Within HSEsol, MgNY2 [P6_3/mmc] is found to have an electronic density of states near the Fermi level (within about 0.4 eV) of 0.729 states/eV per atom.
Within MACE-MPA-0 (machine-learned potential), substitutional P on the Te site (site 1 of 2) in Ag2Ga2STe3 [C2] (1 out of 12) is found to have a substitutional energy of 0.68 eV.